amorphous SiO2 with 4.1 OH per nm², reaction OH* + aniline → NHPh* + H2O, 1.45 nm² cell / rev-vdW-DF2//r2SCAN+rVV10 (remark: not checked against measurements; one patch of a glass that a learned potential made; the gaseous product is hardly bound there; the slab has a lower form) / E(adsorbed products) − E(separated reactants): 0.60 eV
conversion of the ring substituent C(C)(CH3) to C(C)(CH2) in adsorbed cyclo[C(C(C)(CH3))CCHC(CH3)(O)CHCH], with release of H* onto Ru(10-11) / RPBE//rev-vdW-DF2 (remark: not checked against measurements) / reaction energy for separately adsorbed reactants and products: 0.05 eV
clean molybdenum (110) surface, reaction HfCp(NMe2)3 → Hf(C5H5)(NMe2)2* + NMe2* (HfCp(NMe2)3 = (cyclopentadienyl)tris(dimethylamido)hafnium), 1.12 nm² supercell / r2SCAN+rVV10 (remark: not checked against measurements) / reaction energy to the adsorbed products relative to the separated reactants (annealed surface): -3.79 eV